Computed values

[WC] cubic GaMn3 (space group Fm-3m, cubic), NM calculation: density of states N(E) averaged over approximately E_F ± 0.4 eV = 1.658 states/eV per atom, E − E_FM (FM-initialized reference) = 68.02 meV per Mn atom